Calculated properties

Within r²SCAN with HSE06 band edges, a substitutional Mg impurity at the Sr site in tausonite (strontium titanate) (remark: the carriers may be the host's own; a charge may not be stable) is found to have a most positive stable charge state of 2 e.
A substitutional Co impurity at the B site in c-boron nitride was studied in r²SCAN with HSE06 band edges (remark: this method missed its lab check), where its most positive stable charge state equals 2 e and its lowest stable charge state equals -1 e.
Within DD-RSH-CAM, a Mg interstitial in α-arsenic telluride (remark: a further charge may be stable; a lower state may be missing; this method missed its lab check) is found to have a most positive stable charge state of 2 e.
a vacancy on an outer site of N in free-standing monolayer WSi2N4 was studied in dielectric-dependent range-separated hybrid r²SCAN, where its maximum stable charge state equals 1 e and its most negative stable charge state equals -1 e.
A substitutional Bi impurity at the In site in indium gallium zinc oxide in R3m was studied in r²SCAN with HSE06 band edges (remark: a further charge may be stable), where its most positive stable charge state equals 2 e and its lowest stable charge state equals 0.00 e.
Within DD-RSH-CAM, P on Pb's site in tetragonal PbTiO3 in P4mm (remark: a further charge may be stable; this method missed its lab check) is found to have a most positive stable charge state of 3 e and a lowest stable charge state of 0.00 e.
Within HSE, a substitutional As impurity at the S site in wurtzite cadmium sulfide in P6_3mc (remark: a charge may not be stable; a further charge may be stable; not checked against measurements) is found to have a most positive stable charge state of 5 e.
A substitutional Er impurity at the Si site in α-silicon nitride (Wyckoff position 6c, coordinated by 4 N at an average distance of 1.74 Å) was studied in r²SCAN with HSE06 band edges (remark: this method missed its lab check), where its most positive stable charge state equals 1 e and its lowest stable charge state equals -1 e.
Be on Sc's site in ScAl7N8 in Cm (an ordered alloy) was studied in HSE (remark: a further charge may be stable; not checked against measurements), where its most positive stable charge state equals 0.00 e and its lowest stable charge state equals -1 e.
A substitutional Sn impurity at the Mo site in 2H-molybdenum disulfide in P6_3/mmc was studied in HSE, where its most positive stable charge state equals 0.00 e and its lowest stable charge state equals -2 e.
Interstitial F in wurtzite BeO in P63mc was studied in DD-RSH-CAM (remark: a lower state may be missing; a further charge may be stable; this method missed its lab check), where its most positive stable charge state equals 1 e and its lowest stable charge state equals -1 e.
Within r²SCAN with HSE06 band edges, a Zn interstitial in tungsten trioxide in P2_1/c (remark: a lower state may be missing; a further charge may be stable) is found to have a most positive stable charge state of 2 e and a lowest stable charge state of 0.00 e.
Interstitial Na in rutile GeO2 in P42/mnm was studied in r²SCAN with HSE06 band edges (remark: a lower state may be missing), where its most positive stable charge state equals 1 e and its lowest stable charge state equals 0.00 e.
A F interstitial in alpha-alumina in R-3c was studied in DD-RSH-CAM (remark: a lower state may be missing; the carriers may be the host's own; a charge may not be stable; this method missed its lab check), where its most positive stable charge state equals 3 e.
Within DD-RSH-CAM, a substitutional Al impurity at the Zr site in polar orthorhombic zirconia (remark: this method missed its lab check) is found to have a most positive stable charge state of 1 e and a lowest stable charge state of -1 e.
Within r²SCAN with HSE06 band edges, B on Ge's site in zinc-blende GeSi in F-43m (remark: this method missed its lab check) is found to have a most positive stable charge state of 0.00 e and a lowest stable charge state of -1 e.
Within r²SCAN with HSE06 band edges, Se on N's site in wurtzite AlN in P63mc (remark: a further charge may be stable; this method missed its lab check) is found to have a most positive stable charge state of 1 e and a lowest stable charge state of 0.00 e.
A substitutional C impurity at the Sb site in zincblende indium antimonide in F-43m was studied in HSE (remark: this method missed its lab check), where its most positive stable charge state equals 0.00 e and its lowest stable charge state equals -1 e.
A substitutional B impurity at the Se site in GeAsSe in Pnna was studied in r²SCAN+rVV10 with HSE06 band edges, where its most positive stable charge state equals 1 e.
A substitutional Pd impurity at the Ga site in α-gallium oxide was studied in r²SCAN with HSE06 band edges (remark: a further charge may be stable), where its most positive stable charge state equals 1 e and its lowest stable charge state equals -1 e.
A Fe interstitial in zincblende aluminum phosphide in F-43m was studied in HSE (remark: a lower state may be missing; this method missed its lab check), where its most positive stable charge state equals 2 e and its lowest stable charge state equals 0.00 e.
Within HSE, Co on Si's site in 3C-SiC in F-43m (remark: this method missed its lab check) is found to have a most positive stable charge state of 1 e.
Within r²SCAN with HSE06 band edges, a substitutional Ga impurity at the Ba site in rhombohedral barium titanate (remark: this method missed its lab check) is found to have a most positive stable charge state of 1 e and a lowest stable charge state of -1 e.
Within HSE, NH2 on Se's site in free-standing monolayer 2H-MoSe2 (remark: a charge is only barely stable) is found to have a maximum stable charge state of 1 e and a most negative stable charge state of -1 e.
A substitutional F impurity at the O site in HZO in Cmmm (site 4g, first coordination shell of 1 Hf and 2 Zr, d_avg = 2.10 Å) was studied in r²SCAN with HSE06 band edges (remark: a further charge may be stable; this method missed its lab check), where its most positive stable charge state equals 1 e and its lowest stable charge state equals 0.00 e.
A substitutional Mo impurity at the Al site in Al3GaP4 in P-43m (alloy with ordered site occupancies) was studied in DD-RSH-CAM, where its most positive stable charge state equals 1 e and its lowest stable charge state equals -1 e.
A Si interstitial in alpha-tin monoxide was studied in r²SCAN+rVV10 with HSE06 band edges (remark: a lower state may be missing; a further charge may be stable; this method missed its lab check), where its most positive stable charge state equals 1 e and its lowest stable charge state equals 0.00 e.
A substitutional vanadium impurity at the Y site in cubic yttrium oxide in Ia-3 (Wyckoff position 24d, coordinated by 6 O at an average distance of 2.28 Å) was studied in r²SCAN with HSE06 band edges (remark: a further charge may be stable; this method missed its lab check), where its most positive stable charge state equals 2 e and its lowest stable charge state equals -1 e.
A substitutional Au impurity at the Si site in GeSi3 in P-4m2 (ordered alloy, Wyckoff position 2g with 2 Si and 2 Ge neighbors at an average distance of 2.38 Å) was studied in r²SCAN with HSE06 band edges (remark: this method missed its lab check), where its most positive stable charge state equals 1 e and its lowest stable charge state equals -1 e.
Ru on Hf's site in HfO2 in Pca21 was studied in HSE (remark: a charge may not be stable; the carriers may be the host's own), where its most positive stable charge state equals 3 e.
A substitutional Ta impurity at the In site in AlIn3As4 in P-43m (alloy with ordered site occupancies) was studied in DD-RSH-CAM, where its most positive stable charge state equals 2 e and its lowest stable charge state equals 0.00 e.
An Au interstitial in zincblende indium arsenide in F-43m was studied in HSE (remark: a lower state may be missing; this method missed its lab check), where its most positive stable charge state equals 1 e and its lowest stable charge state equals 0.00 e.